First-principles data

At the PET-OMat-S (machine-learned potential) level, Y4Co2In3Ga [Cm] shows a bulk modulus of 62 GPa. According to MACE-MPA-0 (machine-learned potential), Ir2In3 [P-3m1] has a shear modulus (Hill average) of 47.22 GPa, a Young's modulus (Hill average) of 125.1 GPa, an elastic constant C11 of 172.6 GPa, an elastic constant C12 of 89.10 GPa, an elastic constant C13 of 83.45 GPa and an elastic constant C33 of 217.3 GPa. At the DFT-HSE06 level, the rhombohedral SrAu3 (11-20) surface [R-3m] (film 9.3 angstroms in thickness) shows a density of states within about 0.2 eV of the Fermi level of 0.235 states/eV per atom. According to r2SCAN+rVV10, S substituting for O (3-fold site) in CaH2PbO2Br2 [Cm] (1 in 8) has a substitution energy of 3.03 eV. At the DFT-HSE06 level, the hexagonal Nb2CoNi3 (10-10) surface [P63/mmc] (film 4.1 angstroms in thickness) (remark: doubtful) shows a work function of 3.93 eV. At the DFT-PBEsol level, W substituting for Mg in Mg2C3 [C2/m] (1 in 16) (remark: doubtful: the moment doesn't fit the electron count, so bands are partly filled on this k-mesh) shows a computed widest gap near the Fermi level of 0.269 eV and a computed gap between filled and empty levels of 0.000 eV. At the DFT-r2SCAN level, orthorhombic MoCoNi2Si5 [Imm2] shows a lattice constant a of 3.791 Å, a lattice constant b of 3.795 Å, a lattice constant c of 16.66 Å, a density of 5.719 g/cm³, a mean distance to the nearest neighbour of 2.316 Å and a shortest distance between two atoms of 2.285 Å. At the DFT-PBEsol level, the hexagonal ReO3 (10-10) surface [P6/mmm] (film 9.3 angstroms in thickness) shows a surface energy of 1.13 J/m2.